Simulation summary

formula  system  functional  remark  shift of the top interface's electron barrier from the stoichiometric interface's [eV]
(111)-oriented polar orthorhombic Hf0.5Zr0.5O2 (space group Pca2_1) between short-circuited (0001)-oriented ruthenium electrodes  6 cation planes thick, ordered alloy, hcp Ru strained to fit the film, abrupt single-domain model, polarization counted from cubic fluorite, with Ta in place of all the outermost cations and 1/2 O added for each outermost cation at its top interface, polarized away from the top interface  r²SCAN+rVV10  not checked against measurements  -0.62
(001)-oriented polar orthorhombic Hf0.5Zr0.5O2 (space group Pca2_1) between short-circuited (110)-oriented tungsten electrodes  8 cation planes thick, ordered alloy, bcc W strained to fit the film, abrupt single-domain model, polarization counted from cubic fluorite, with 1/2 O removed and 1/2 F added for each outermost cation at its top interface, polarized toward the top interface  PBEsol on r²SCAN+rVV10 geometries  not checked against measurements  -0.15
(001)-oriented polar orthorhombic Hf0.5Zr0.5O2 (space group Pca2_1) between short-circuited titanium-terminated TiN(111) electrodes  t = 8 cation layers, ordered alloy, B1 TiN strain-matched to the film, abrupt monodomain model, P = 0 for cubic fluorite, 1/2 excess F per outermost cation at the top interface, P pointing from bottom to top  TASK on r²SCAN+rVV10 geometries  not checked against measurements; sensitive to spin; the reference film became distorted at an interface  0.32
tetragonal-phase (P4mm) PbTiO3(001) with RuO2-terminated SrRuO3(001) top and bottom contacts shorted together  17 cation planes thick, ending in PbO, cubic perovskite SrRuO3 strained to fit the film, abrupt single-domain model, with Sr in place of all the outermost cations at its top interface, polarized toward the top interface  TASK on r²SCAN+rVV10 geometries  not checked against measurements; carriers spilled into the film in r2SCAN+rVV10, so barriers and fields reflect a pinned band edge, not the interface; a band edge is near the Fermi level in r2SCAN+rVV10, so carriers may spill into the film in the reference capacitor  -0.39
(001)-oriented polar orthorhombic Hf0.5Zr0.5O2 (space group Pca2_1) between short-circuited (110)-oriented molybdenum electrodes  8 cation planes thick, ordered alloy, bcc Mo strained to fit the film, abrupt single-domain model, polarization counted from cubic fluorite, with 1/6 O removed for each outermost cation at its top interface, polarized toward the top interface  LDA on r²SCAN+rVV10 geometries  not checked against measurements  0.09
a shorted capacitor of tetragonal (P4mm) PbTiO3 (001) between Pt(001) electrodes  17 cation planes thick, ending in PbO, fcc Pt strained to fit the film, abrupt single-domain model, with Sr in place of all the outermost cations at its top interface, polarized toward the top interface  PBEsol on r²SCAN+rVV10 geometries  not checked against measurements; carriers spilled into the film in r2SCAN+rVV10, so barriers and fields reflect a pinned band edge, not the interface  -1.02
shorted MIM capacitor with a wurtzite Al0.67Sc0.33N(0001) dielectric and Pt(111) electrodes  8 cation planes thick, ordered alloy with zigzag chains of the rarer cation, fcc Pt strained to fit the film, abrupt single-domain model, with Al in place of all the outermost cations at its top interface, polarized away from the top interface  LDA on r²SCAN+rVV10 geometries  not checked against measurements  0.08